DFT results

r²SCAN+rVV10 gives Th₄Ge₃N₂ (#12) a volume of 23.7 Å³/atom.
r2SCAN predicts that the (010) surface of Sn3(P2O7)2 (P21/c) (remark: perhaps lowered by a distortion) has a surface energy of 0.43 J/m2.